When tetragonal ZrO$_2$(101) covered by NbAs(101), lattice match 3 is calculated with r²SCAN+rVV10 with HSE06 band edges (remark: this method failed a lab check: a barrier's change between two metals on one substrate), the electron barrier height is 1.53 eV and the hole barrier height is 4.16 eV.
When WS$_2$(0001) covered by Ti$_3$InN(110) is calculated with r²SCAN+rVV10 with HSE06 band edges (remark: this method failed a lab check: a barrier's change between two metals on one substrate), the electron barrier height is 0.581 eV and the hole barrier height is 0.923 eV.
We ran r²SCAN+rVV10 with HSE06 band edges on tetragonal GeO$_2$(100) covered by hexagonal NbN(10-10) (remark: this method failed a lab check: a barrier's change between two metals on one substrate) and found that its electron barrier height is 0.997 eV and its hole barrier height is 2.75 eV.
When Si(111) covered by HfGe is calculated with r²SCAN with HSE06 band edges, the electron barrier height is 0.0401 eV and the hole barrier height is 1.08 eV.
We ran r²SCAN+rVV10 with HSE06 band edges on Ir(111)/LiNbO$_3$(11−20) and found that its electron barrier height is 1.41 eV.
When Ca$_2$PI(0001) covered by Li(111) is calculated with r²SCAN+rVV10 with HSE06 band edges (remark: this method failed a lab check: a barrier's change between two metals on one substrate), the electron barrier height is 0.613 eV and the hole barrier height is 1.71 eV.
When CaO$_2$H$_2$(0001) covered by Co$_2$FeAl(111) is calculated with r²SCAN+rVV10 with HSE06 band edges (remark: this method failed a lab check: a barrier's change between two metals on one substrate), the electron barrier height is 2.19 eV and the hole barrier height is 3.95 eV.
We ran r²SCAN+rVV10 with HSE06 band edges on CsAgO(110) covered by MgAg(110) (remark: this method failed a lab check: a barrier's change between two metals on one substrate) and found that its electron barrier height is 0.351 eV and its hole barrier height is 2.38 eV.
We ran r²SCAN+rVV10 with HSE06 band edges on AlTaO$_4$(010) covered by Mo$_3$Ga(110) (remark: this method failed a lab check: a barrier's change between two metals on one substrate) and found that its electron barrier height is 0.691 eV and its hole barrier height is 4.29 eV.
When MgGeAs$_2$(001) covered by Pd$_4$Se(001) is calculated with r²SCAN+rVV10 with HSE06 band edges (remark: this method failed a lab check: a barrier's change between two metals on one substrate), the electron barrier height is 0.883 eV and the hole barrier height is 0.630 eV.
When Au(001)/corundum-structured Al$_2$O$_3$(0001) is calculated with r²SCAN+rVV10 with HSE06 band edges, the electron barrier height is 5.81 eV. Measurements on Au on Al2O3 (amorphous) find a Schottky barrier for electrons of 4.1 eV (ALD film on (100) Si, not crystallized, internal photoemission).
When ScAuSn(100) covered by Mg(0001) is calculated with r²SCAN+rVV10 with HSE06 band edges (remark: this method failed a lab check: a barrier's change between two metals on one substrate), the electron barrier height is 0.260 eV and the hole barrier height is -0.105 eV.
We ran r²SCAN+rVV10 with HSE06 band edges on Pd(001)/baddeleyite-structured HfO$_2$(−111) and found that its electron barrier height is 2.60 eV.
When InAlAs$_2$(001) covered by Li is calculated with r²SCAN with HSE06 band edges (remark: this method failed a lab check: a barrier's change between two contacts on one III–V crystal; this method failed a lab check: a barrier's change between two nitrides or other such compounds on Si or Ge), the electron barrier height is -0.140 eV and the hole barrier height is 1.50 eV.
When RuSi(100) covered by MoSi$_2$(001) is calculated with r²SCAN+rVV10 with HSE06 band edges (remark: this method failed a lab check: a barrier's change between two metals on one substrate), the electron barrier height is 0.419 eV and the hole barrier height is 0.277 eV.
When Sn(100)/Sr$_2$TiO$_4$(001) is calculated with r²SCAN+rVV10 with HSE06 band edges, the electron barrier height is 0.503 eV.
When ZnSe(110) covered by Mg(0001) is calculated with r²SCAN+rVV10 with HSE06 band edges (remark: this method failed a lab check: a barrier's change between two metals on one substrate), the electron barrier height is 0.489 eV and the hole barrier height is 1.85 eV. Experiment gives Mg on ZnSe a Schottky barrier for electrons of 0.7 eV (300 K).
We ran r²SCAN+rVV10 with HSE06 band edges on BeSe(110) covered by Au(111) (remark: this method failed a lab check: a barrier's change between two metals on one substrate) and found that its electron barrier height is 1.85 eV and its hole barrier height is 1.49 eV.
When Cs$_2$S(001) covered by hexagonal C(0001) is calculated with r²SCAN+rVV10 with HSE06 band edges (remark: this method failed a lab check: a barrier's change between two metals on one substrate), the electron barrier height is 2.71 eV and the hole barrier height is 0.510 eV.
We ran r²SCAN+rVV10 with HSE06 band edges on 1L ZrSe$_2$/Pd(111) (remark: this method failed a lab check: a barrier's change between two contacts, against spectra) and found that its electron barrier height is 0.436 eV and its hole barrier height is 0.606 eV.
When Pm-3m ScAl3(110) on P63/mmc SrAgP(10-10) is calculated with r²SCAN+rVV10 with HSE06 band edges (remark: this method failed a lab check: a barrier's change between two metals on one substrate), the electron barrier height is 0.720 eV and the hole barrier height is 0.223 eV.
When YPtSb(110) covered by Na(110), lattice match 2 is calculated with r²SCAN+rVV10 with HSE06 band edges (remark: this method failed a lab check: a barrier's change between two metals on one substrate), the electron barrier height is 0.757 eV and the hole barrier height is -0.114 eV.
When Sn(100)/BaO-terminated BaSnO$_3$(001) is calculated with r²SCAN+rVV10 with HSE06 band edges, the electron barrier height is -0.541 eV.
We ran r²SCAN+rVV10 with HSE06 band edges on KBr(110) covered by CuTe(001), lattice match 3 (remark: this method failed a lab check: a barrier's change between two metals on one substrate) and found that its electron barrier height is 3.51 eV and its hole barrier height is 2.01 eV.
We ran r²SCAN+rVV10 with HSE06 band edges on KErS$_2$(10-14) covered by monoclinic MoO$_2$(10-1) (remark: this method failed a lab check: a barrier's change between two metals on one substrate; 4f levels left out) and found that its electron barrier height is 2.23 eV and its hole barrier height is 0.969 eV.
We ran r²SCAN+rVV10 with HSE06 band edges on Rb$_2$S$_3$(010) covered by TaSi$_2$(10-11) (remark: this method failed a lab check: a barrier's change between two metals on one substrate) and found that its electron barrier height is 0.667 eV and its hole barrier height is 1.73 eV.
We ran r²SCAN+rVV10 with HSE06 band edges on Immm Nb3B4(001) on P63mc AlN(10-10) (remark: this method failed a lab check: a barrier's change between two metals on one substrate) and found that its electron barrier height is 2.14 eV and its hole barrier height is 3.50 eV.
When Si$_2$N$_2$O(110) covered by VIr$_3$(111) is calculated with r²SCAN+rVV10 with HSE06 band edges (remark: this method failed a lab check: a barrier's change between two metals on one substrate), the electron barrier height is 4.01 eV and the hole barrier height is 2.64 eV.
We ran r²SCAN with HSE06 band edges on Cd$_2$SeTe(110) covered by Ag (remark: this method failed a lab check: a barrier's change between two contacts on one III–V crystal; this method failed a lab check: a barrier's change between two nitrides or other such compounds on Si or Ge) and found that its electron barrier height is 0.0871 eV and its hole barrier height is 1.01 eV.
When Co(0001) on SiO2(0001) (quartz structure) is calculated with r²SCAN+rVV10 with HSE06 band edges, the electron barrier height is 3.07 eV.
We ran r²SCAN with hybrid band edges on an a-Si$_{0.6}$Sc$_{0.4}$O$_{1.8}$/GaN gate stack (remark: a learned potential made the glass; this method failed a lab check: barrier for electrons) and found that its conduction-band offset ΔE$_c$ (Si$_{0.6}$Sc$_{0.4}$O$_{1.8}$ relative to GaN) is 3.22 eV.
When AlInAs$_2$(100) [zincblende (110)] covered by Sn(100) is calculated with r²SCAN+rVV10 with HSE06 band edges (remark: this method failed a lab check: a barrier's change between two metals on one substrate), the electron barrier height is 0.685 eV and the hole barrier height is 0.713 eV.